Simulation summary

| formula | symmetry | case | experiment | functional | result |
|---|---|---|---|---|---|
| Li$_4$TaNb$_3$O$_{12}$ | R3 | - | - | r2SCAN | magnetic moment 0.00 μB per atom |
| Ba$_2$PbBiO$_6$ | C2/m | - | - | r2SCAN | volume 16.2 Å³ per atom |
| Ni$_4$Ta$_2$O$_9$ | P$\bar{3}$c1 | - | - | HSE06 | computed least direct gap 4.72 eV; computed band gap with spin-orbit coupling 4.59 eV |
| iron disilicide (FeSi$_2$) | Cmce | - | density 4.74 g/cm³ | r2SCAN | density 5.08 g/cm³; energy above competing phases -100 meV/atom; cohesive energy 4.95 eV/atom |
| chalcopyrite BeSnAs$_2$ | I$\bar{4}$2d | (102) slab | - | r2SCAN | surface energy 0.87 J/m² |
| monoclinic BaBiO3 | C2/m | (011) surface | - | r2SCAN | surface energy 0.65 J/m² |
| MnAl4C2 | C2/m | gap: HSE06, wavelength: 248, period: 100, width: 30, height: 150 | - | r2SCAN, with independent particles | film's refractive index n at 248 nm 2.11; film's extinction coefficient k at 248 nm 1.67 |
| Ba2BiSbO6 | R-3 | - | - | r2SCAN | formation energy -2.24 eV per atom |